DFT results

Formula & Symmetry & Method & Largest local moment [Bohr magnetons] & Magnetization [T] & Magnetic energy difference ΔE = E_other − EFM (lowest-energy other order) [meV per magnetic atom] \\
\hline
Ni₄O₇ & P3m1 & r2SCAN meta-GGA & 0.54 & 0.00 & -300 \\